Computed values

According to r²SCAN, the recoil ejection of F from the surface of Si(111), with one Cl on each top Si atom, then modified (Cl replaced by F: 5.2 per nm²) (kick along the outward normal to the F atom, which has 1 F-Si bond to the surface and lies 0.45 Å below the highest atom, 1.15 nm² cell at 0 K) (remark: this method missed its lab check on differences between elements' cohesive energies) has an energy required to fully detach neutral F without re-optimisation of any atomic positions of 5.73 eV.
According to RPBE on r²SCAN geometries, the recoil ejection of N from the surface of clean TiN(100) (kick 25° from the outward normal at a random open azimuth to the N atom, which has 5 N-Ti bonds to the surface and is outermost, 0.71 nm² cell at 0 K) (remark: not checked against measurements) has an energy required to fully detach neutral N without re-optimisation of any atomic positions of 7.87 eV.
According to PBEsol on r²SCAN geometries, the recoil ejection of O from the surface of bare α-Al2O3(1-102) (T = 0 K, cell area A = 1.22 nm², outward recoil ⊥ surface, outermost O bound to 3 substrate Al atoms) (remark: not checked against measurements) has an energy required to fully detach neutral O without re-optimisation of any atomic positions of 9.64 eV.
According to RPBE on r²SCAN geometries, the recoil ejection of H from the surface of α-cristobalite SiO2(101) with 4.9 single silanols per nm² (outermost H atom with 1 H-O bond to the surface, recoil along the outward surface normal, 1.63 nm² cell, 0 K) (remark: not checked against measurements) has an energy required to fully detach neutral H without re-optimisation of any atomic positions of 5.35 eV.
At the RPBE on r²SCAN geometries level, the recoil ejection of GeH2 from the surface of Si$_{0.5}$Ge$_{0.5}$(100)-(2×1):H surface (initially one H per dimer atom) with HF added at a coverage of 3.3 nm⁻² (whole GeH$_{2}$ group kicked along the outward surface normal, 2 Ge–Si bonds to the surface, group's Ge atom 3.16 Å below the topmost atom, 1.22 nm² cell, 0 K) (remark: not checked against measurements) shows a single-point removal energy of neutral GeH$_{2}$ with no geometry optimization of 3.75 eV.
According to r²SCAN, the recoil ejection of H from the surface of β-Si3N4(10-10) with 4.5 NH2 and 4.5 NH per nm² (kick along the outward normal to the H atom, which has 1 H-N bond to the surface and is outermost, 1.32 nm² cell at 0 K) (remark: not checked against measurements) has an energy required to fully detach neutral H without re-optimisation of any atomic positions of 4.80 eV.
At the r²SCAN+rVV10 on r²SCAN geometries level, the recoil ejection of Cl from the surface of initially clean Cu(110) surface with Cl at a coverage of 1.4 × 10¹⁴ cm⁻² (T = 0 K, cell area A = 0.72 nm², outward recoil ⊥ surface, outermost Cl bound to 2 substrate Cu atoms) (remark: the same calculation in r2SCAN missed its lab check on differences between elements' cohesive energies) shows an energy required to fully detach neutral Cl without re-optimisation of any atomic positions of 3.86 eV.
According to HSE06 on r²SCAN geometries, the recoil ejection of MgF from the surface of fluorinated MgO(111), with 13.1 bridging F per nm² (kick along the outward normal to the group MgF as a whole with ligands that it shared with its neighbours, which has 3 Mg-O, 2 Mg-F and 2 F-Mg bonds to the surface and whose Mg lies 0.96 Å below the highest atom, 0.91 nm² cell at 0 K) (remark: not checked against measurements) has a single-point removal energy of neutral MgF with no geometry optimization of 10.97 eV.
At the PBEsol on r²SCAN geometries level, the recoil ejection of F from the surface of initially bare W(110), then modified (added F: 1.2 per nm²) (kick along the outward normal to the F atom, which has 2 F-W bonds to the surface and is outermost, 0.85 nm² cell at 0 K) (remark: the same calculation in r2SCAN missed its lab check on differences between elements' cohesive energies) shows an energy required to fully detach neutral F without re-optimisation of any atomic positions of 5.45 eV.
According to RPBE on r²SCAN geometries, the recoil ejection of S from the surface of single layer of WS$_{2}$ (kick 25° from the outward normal at a random open azimuth to the S atom, which has 3 S-W bonds to the surface and is outermost, 1.39 nm² cell at 0 K) (remark: not checked against measurements) has an energy required to fully detach neutral S without re-optimisation of any atomic positions of 5.58 eV.
According to HSE06 on r²SCAN geometries, the recoil ejection of O from the surface of monoclinic HfO$_{2}$($\bar{1}$11) after fluorination to a coverage of 18.3 F/nm² (kick 25° from the outward normal at a random open azimuth to the O atom, which has 3 O-Hf bonds to the surface and lies 1.84 Å below the highest atom, 1.31 nm² cell at 0 K) (remark: not checked against measurements) has an energy required to fully detach neutral O without re-optimisation of any atomic positions of 9.54 eV.
According to r²SCAN, the recoil ejection of O from the surface of bare α-MoO3(010) (kick along the outward normal to the O atom, which has 1 O-Mo bond to the surface and is outermost, 1.29 nm² cell at 0 K) (remark: not checked against measurements; may be a few % off, from the pseudopotentials) has an energy required to fully detach neutral O without re-optimisation of any atomic positions of 6.81 eV.